Simulation summary

Si2Zr in Cmcm, Pd diffusing interstitially, with b the longest axis and c the shortest; r²SCAN; Bader charge on Pd at the saddle point: -1.23 e; magnetic moment of Pd at the transition state: 0 μ_B; relaxation volume at the saddle point: 18.4 Å3; minimum Pd-Si distance at the transition state: 2.29 Å; minimum Pd-Zr distance at the transition state: 2.80 Å